| Crystal | Symmetry | Functional | Result |
|---|---|---|---|
| iron cobalt germanide Fe₅CoGe₆ | #10 | DFT-r2SCAN | nearest-neighbour bond length d(Co–Ge) 2.39 Å; shortest Fe–Fe distance 2.44 Å; nearest-neighbour bond length d(Fe–Ge) 2.46 Å |
| Sc2Fe | C2/m | DFT-r2SCAN | shortest Fe–Fe distance 2.30 Å; nearest-neighbour bond length d(Sc–Fe) 2.69 Å |
| potassium iron chloride K₂FeCl₄ | #4 | r²SCAN+U+rVV10 | nearest-neighbour bond length d(Fe–Cl) 2.30 Å; nearest-neighbour bond length d(K–Cl) 3.11 Å |
| Bi2CuTiO6 | P21/c | DFT-r2SCAN | nearest-neighbour bond length d(Ti–O) 1.95 Å; nearest-neighbour bond length d(Cu–O) 1.97 Å; nearest-neighbour bond length d(Bi–O) 2.23 Å |
| Sr2MgIr4Sb3 | P-4m2 | DFT-r2SCAN | nearest-neighbour bond length d(Ir–Sb) 2.60 Å; nearest-neighbour bond length d(Mg–Ir) 2.65 Å; nearest-neighbour bond length d(Sr–Ir) 3.35 Å |
| intermetallic SrMg₄Pd₂ | #136 | DFT-r2SCAN | nearest-neighbour bond length d(Mg–Pd) 2.74 Å; nearest-neighbour bond length d(Sr–Pd) 3.20 Å |
| K2TlAsF6 | P1 | DFT-r2SCAN | nearest-neighbour bond length d(As–F) 1.78 Å; nearest-neighbour bond length d(Tl–F) 2.28 Å; nearest-neighbour bond length d(K–F) 2.54 Å |
| intermetallic MgRhSn₄ | #140 | DFT-r2SCAN | nearest-neighbour bond length d(Rh–Sn) 2.86 Å; nearest-neighbour bond length d(Mg–Rh) 2.92 Å |